Simulation summary

Crystal, Space group, Functional, Result
BiLiKCl5, C2/c, r2SCAN+rVV10, Cl 3p-band center vs. VBM (occupied states) -1.60 eV
PuLiCs2I5, Cmc2_1, r2SCAN+U, I 5p-band center vs. VBM (occupied states) -3.95 eV
AgCsSeBr6, P312, r2SCAN+rVV10, Br 4p-band center vs. VBM (occupied states) -2.03 eV
CsLiUI6, P-31c, r2SCAN+U, I 5p-band center vs. VBM (occupied states) -1.15 eV
Ag2UBr6, R-3, r2SCAN+U, Br 4p-band center vs. VBM (occupied states) -2.26 eV
TlRbSe5, Cm, r2SCAN+rVV10, Se 4p-band center vs. VBM (occupied states) -2.94 eV
AuBiBr6, P-1, r2SCAN+rVV10, Br 4p-band center vs. VBM (occupied states) -1.64 eV
RbLuHgTe3, Cmcm, r2SCAN+rVV10, Hg 5d-band center vs. VBM (occupied states) -7.29 eV; Te 5s PDOS per atom integrated over occupied states 1.8; Te 5s-band center vs. VBM (occupied states) -10.88 eV; Te 5p PDOS per atom integrated over occupied states 4.8; Te 5p-band center vs. VBM (occupied states) -2.13 eV
GaLaBa2Te5, Cmc2_1, r2SCAN+rVV10, Ga 4s-band center vs. VBM (occupied states) -6.65 eV; Ga 4p PDOS per atom integrated over occupied states 1.9; Te 5s PDOS per atom integrated over occupied states 1.8; Te 5s-band center vs. VBM (occupied states) -10.10 eV; Te 5p PDOS per atom integrated over occupied states 4.8; Te 5p-band center vs. VBM (occupied states) -1.59 eV
MnAg2P2S6, C2/c, r2SCAN+rVV10, S 3p-band center vs. VBM (occupied states) -3.21 eV
InV9S12, R-3, r2SCAN, S 3p-band center vs. VBM (occupied states) -4.08 eV
PaSc2Tl2Se6, C2/m, r2SCAN+rVV10, Pa 5f-band center vs. VBM (occupied states) -1.07 eV; Se 4p PDOS per atom integrated over occupied states 4.6; Se 4p-band center vs. VBM (occupied states) -3.30 eV
Pu3TeCl7, P3m1, r2SCAN+rVV10, Te 5p-band center vs. VBM (occupied states) -1.14 eV; Cl 3p PDOS per atom integrated over occupied states 5.3; Cl 3p-band center vs. VBM (occupied states) -3.69 eV
KLiPbCl6, P312, r2SCAN+rVV10, Cl 3p-band center vs. VBM (occupied states) -0.95 eV
NaCeAgSe3, P21/m, r2SCAN+rVV10, Se 4p-band center vs. VBM (occupied states) -2.23 eV
Tl2HgSnTe4, I-42m, r2SCAN+rVV10, Sn 5s-band center vs. VBM (occupied states) -8.05 eV; Sn 5p PDOS per atom integrated over occupied states 2.2; Te 5s PDOS per atom integrated over occupied states 1.8; Te 5s-band center vs. VBM (occupied states) -10.92 eV; Te 5p PDOS per atom integrated over occupied states 4.4; Te 5p-band center vs. VBM (occupied states) -2.24 eV
In3AsTe3, Cm, r2SCAN+rVV10, As 4p-band center vs. VBM (occupied states) -3.18 eV; Te 5s PDOS per atom integrated over occupied states 1.7; Te 5s-band center vs. VBM (occupied states) -11.21 eV; Te 5p PDOS per atom integrated over occupied states 4.3; Te 5p-band center vs. VBM (occupied states) -2.71 eV
HfTe6Cl6, Pbcm, r2SCAN+rVV10, Cl 3p-band center vs. VBM (occupied states) -2.77 eV
SnTe, Pnma, r2SCAN+rVV10, Te 5p-band center vs. VBM (occupied states) -2.71 eV
RbNa2GaP2, Ibam, r2SCAN+rVV10, P 3p-band center vs. VBM (occupied states) -1.58 eV
YPmTl2Se4, P2/m, r2SCAN+rVV10, Se 4p-band center vs. VBM (occupied states) -2.62 eV
Ga4Ba5Se10, Fmm2, r2SCAN+rVV10, Se 4p-band center vs. VBM (occupied states) -1.81 eV
Rb2Ge2S5, C2/c, r2SCAN+rVV10, S 3p-band center vs. VBM (occupied states) -1.87 eV
CuYCsBr5, C2/c, r2SCAN+rVV10, Br 4p-band center vs. VBM (occupied states) -3.17 eV
Np2H2TeS, P-3m1, r2SCAN, Te 5s-band center vs. VBM (occupied states) -10.89 eV; Te 5p PDOS per atom integrated over occupied states 4.2; Te 5p-band center vs. VBM (occupied states) -2.41 eV; S 3p PDOS per atom integrated over occupied states 4.5; S 3p-band center vs. VBM (occupied states) -3.86 eV
ordered GeSe0.75S0.25, Pmn2_1, r2SCAN, S 3p-band center vs. VBM (occupied states) -3.64 eV
HgPbBaCl6, P-31c, r2SCAN+rVV10, Hg 5d-band center vs. VBM (occupied states) -5.19 eV; Cl 3p PDOS per atom integrated over occupied states 5.6; Cl 3p-band center vs. VBM (occupied states) -1.60 eV
U2MnBa3S9, P-3m1, r2SCAN+rVV10, U 5f-band center vs. VBM (occupied states) -1.07 eV; S 3p PDOS per atom integrated over occupied states 4.7; S 3p-band center vs. VBM (occupied states) -2.42 eV
AgBaLiSiS4, I-4, r2SCAN, S 3p-band center vs. VBM (occupied states) -2.83 eV
RbAmGeS4, P21, r2SCAN+rVV10, Ge 4s-band center vs. VBM (occupied states) -10.16 eV; Ge 4p PDOS per atom integrated over occupied states 2.2; S 3p PDOS per atom integrated over occupied states 4.6; S 3p-band center vs. VBM (occupied states) -2.32 eV
UK2Cl5, Pnma, r2SCAN+U, Cl 3p-band center vs. VBM (occupied states) -3.95 eV
EuCsI2Cl, P4/mbm, r2SCAN+rVV10, I 5p-band center vs. VBM (occupied states) -4.09 eV; Cl 3p PDOS per atom integrated over occupied states 5.5; Cl 3p-band center vs. VBM (occupied states) -4.92 eV